formula, space group, case, functional, remark, result
Ru3CoNi2Al6, Amm2, "Ag substituting for Ru (next to 8 Al, 2 Co, 1 Ni and 3 Ru), 1 in 6", DFT-r2SCAN, -, density of states within about 0.4 eV of the Fermi level 0.347 states/eV per atom
Ca3CoIn3Sn2, "P-62m, No. 189", "Mg_Sn, sublattice concentration 1/6", r2SCAN+SOC, -, density of states within about 0.4 eV of the Fermi level 0.544 states/eV per atom
CaMg6Cu6, "C2/m, No. 12", "neutral v_Cu (site 1 of 2), vs. pure elements, 26 atoms/cell", SG4, doubtful: it includes the strain energy of another functional's geometry, defect formation energy 1.02 eV
Mg4ZrZn5, "P4/mmm, No. 123", -, DFT-PBEsol, -, bulk modulus 66 GPa